| Crystal | Case | Functional | Spontaneous polarization P<sub>s</sub> (half the switched charge along c) [μC/cm²] |
|---|---|---|---|
| GaN (wurtzite), Y content 33.3% of cation sites | Ga<sub>32</sub>Y<sub>16</sub>N<sub>48</sub> SQS (one configuration), (0001) film strained biaxially by +1%, homogeneous +P to -P or reverse switching through the layered hexagonal structure | LDA | 102.1 |